We ran GGA-PBEsol on AuClGaN [No. 160] and found that its energy of formation is 0.07 eV per atom.